DFT results

Crystal; Symmetry; System; Theory; Result
Xe (xenon); P63/mmc, hexagonal; under 1.5 GPa pressure; rVV10; "Hill-averaged shear modulus G_H 6.38 GPa; Young's modulus (Voigt–Reuss–Hill average) 16.72 GPa; single-crystal elastic constant C11 23.99 GPa; single-crystal elastic constant C12 11.90 GPa; single-crystal elastic constant C13 8.27 GPa"
cubic BaNbO3; -; (110) in-plane biaxial strain of +1%; r²SCAN; "average DOS within approximately ±0.2 eV of the Fermi level 0.257 states/eV per atom; strain energy per atom 2.429 meV per atom; average in-plane stress (tensile positive) 3.122 GPa"
Cr2HfN2Ti; Pm, monoclinic; [100]–[010] shear strain: +0.75%; PBEsol; "average nearest-neighbor distance ⟨d_NN⟩ 1.998 Å; shortest Cr–neighbor distance in the first coordination shell 1.942 Å; longest Cr–neighbour distance in the first coordination sphere 1.977 Å"
Pb3Si3N8; P-6; +1.6% biaxial strain in the (0001) plane, other dimensions held; r²SCAN; theoretical E_g (direct) 0.224 eV